DFT results

At the r²SCAN level, Hg₂GeSe₂S₂ [P2₁] shows an average electron effective mass of 0.15 m_e. According to r2SCAN+D4, ThTe₂I₂ [C2/m] has an average electron effective mass of 0.48 m_e. At the r²SCAN level, BiInS₃ [R3m] shows an average electron effective mass of 0.41 m_e. According to r²SCAN, CuBO₂ [I4̄2d] has an average electron effective mass of 0.55 m_e. According to r²SCAN, defect chalcopyrite HgAl₂Se₄ has an average electron effective mass of 0.21 m_e. According to r²SCAN, In₂Se₂S [R3m] has an average electron effective mass of 0.13 m_e. At the r²SCAN level, YTh₂TaO₈ [P2/c] shows an average electron effective mass of 3.81 m_e. At the r²SCAN level, MgIn2Si2O8 [P21/c] shows an average electron effective mass of 0.39 m_e. At the r²SCAN level, ordered Sn₀.₅Ge₀.₅I₂ [P2/m] shows an average electron effective mass of 0.36 m_e. According to r2SCAN+rVV10, Cs₂AgGaCl₆ [Fm3̄m] has an average electron effective mass of 0.30 m_e. At the r2SCAN+rVV10 level, SrH₂ [Fm3̄m] shows an average electron effective mass of 0.51 m_e. According to r²SCAN, InAlSe3 [Cmc21] has an average electron effective mass of 0.24 m_e. At the r2SCAN+rVV10 level, MgCuP [Pnma] shows an average electron effective mass of 0.35 m_e. According to r²SCAN, CaZn2P2 [P-3m1] has an average electron effective mass of 0.34 m_e. According to r2SCAN+rVV10, LaTeCl [P4/nmm] has an average electron effective mass of 0.44 m_e. At the r²SCAN level, ordered InI₀.₅Br₀.₅ [Pmma] shows an average electron effective mass of 0.26 m_e.